Simulation summary

Q: What does r2SCAN+rVV10 give for rhombohedral Cu2CrV3S8 (space group R-3m, No. 166)?
A: The formation energy is -0.99 eV/atom.

Q: What does r2SCAN give for orthorhombic TbInSiO5 (space group Pbca, No. 61)?
A: The formation energy is -2.97 eV/atom.

Q: What does r2SCAN give for tetragonal La4FeCo2NiSi4 (space group P-42m, No. 111)?
A: The formation energy is -0.63 eV/atom.

Q: What does r2SCAN give for tetragonal MnFe2Pd (space group P4/mmm, No. 123)?
A: The formation energy is -0.10 eV/atom.

Q: What does r2SCAN+rVV10 give for monoclinic RhGa3P2 (space group Cm, No. 8)?
A: The formation energy is -0.53 eV/atom.

Q: What does r2SCAN give for Cu4MgO3 (space group Immm)?
A: The formation energy is -0.88 eV/atom.

Q: What does r2SCAN give for monoclinic VCrGe2 (space group P2_1, No. 4)?
A: The formation energy is -0.11 eV/atom.

Q: What does r2SCAN give for monoclinic Ta4Ge (space group P2_1/m, No. 11)?
A: The formation energy is -0.26 eV/atom.

Q: What does r2SCAN give for monoclinic ordered Zr2.5Ti0.5N (space group P2/m, No. 10)?
A: The formation energy is -1.00 eV/atom.

Q: What does r2SCAN give for orthorhombic NaTaWN4 (space group Pnma, No. 62)?
A: The formation energy is -0.85 eV/atom.

Task: estimate the r2SCAN+rVV10 result for monoclinic LaAl3Te6 (space group C2/m, No. 12).
Answer: formation energy -0.84 eV/atom

Q: What does r2SCAN give for rhombohedral Ti2NiB3 (space group R-3m, No. 166)?
A: The formation energy is -0.79 eV/atom.

Q: What does r2SCAN+rVV10 give for Y2FeS4 (space group Pbam)?
A: The formation energy is -1.79 eV/atom.

Task: estimate the r2SCAN+U result for SrNi2O4 (space group P21/m).
Answer: formation energy -1.66 eV/atom

Q: What does r2SCAN give for CrCl (space group I4/mmm)?
A: The formation energy is -0.51 eV/atom.

Q: What does r2SCAN give for NaLaAu2As2 (space group Pnnm)?
A: The formation energy is -0.87 eV/atom.

Task: estimate the r2SCAN result for monoclinic Zr7CN8 (space group C2/m, No. 12).
Answer: formation energy -1.69 eV/atom

Q: What does r2SCAN give for NiCrVO5 (space group C2/c)?
A: The formation energy is -2.15 eV/atom.

Task: estimate the r2SCAN+rVV10 result for rhombohedral PbSn6GeS8 (space group R3, No. 146).
Answer: formation energy -0.46 eV/atom

Q: What does r2SCAN give for triclinic BaW2O7 (space group P-1, No. 2) (non-spin-polarized)?
A: The formation energy is -2.60 eV/atom.

Task: estimate the r2SCAN+rVV10 result for monoclinic Mg3TiSe5 (space group P2_1/m, No. 11).
Answer: formation energy -1.39 eV/atom

Task: estimate the r2SCAN result for trigonal GdO (space group P-3m1, No. 164).
Answer: formation energy -3.03 eV/atom

Task: estimate the r2SCAN result for LaYGa2O6 (space group I-4).
Answer: formation energy -2.99 eV/atom

Task: estimate the r2SCAN result for orthorhombic TiTaN3 (space group Pcca, No. 54).
Answer: formation energy -1.43 eV/atom

Task: estimate the r2SCAN+rVV10 result for Ag2ZnCoS3 (space group Pm).
Answer: formation energy -0.43 eV/atom

Task: estimate the r2SCAN+rVV10 result for triclinic Ge5C2F2 (space group P-1, No. 2).
Answer: formation energy -0.66 eV/atom

Q: What does r2SCAN+rVV10 give for monoclinic TiVO4(NO3) (space group P2_1/m, No. 11)?
A: The formation energy is -1.93 eV/atom.

Q: What does r2SCAN give for orthorhombic HfSi3 (space group Pmma, No. 51)?
A: The formation energy is -0.37 eV/atom.

Q: What does r2SCAN+rVV10 give for monoclinic MgTeO4 (space group P2_1/c, No. 14)?
A: The formation energy is -1.84 eV/atom.

Task: estimate the r2SCAN+rVV10 result for trigonal RuIrSe4 (space group P-3m1, No. 164).
Answer: formation energy -0.22 eV/atom

Task: estimate the r2SCAN+rVV10 result for monoclinic Sb2F5 (space group P2_1, No. 4).
Answer: formation energy -2.33 eV/atom

Q: What does HSE06 give for triclinic Na4CaCd3Zr2O10 (space group P-1, No. 2)?
A: The formation energy is -2.19 eV/atom.